Computed values

* MgSeO3·2H2O (space group #14): r²SCAN + SOC r2SCAN band gap with spin-orbit coupling 5.33 eV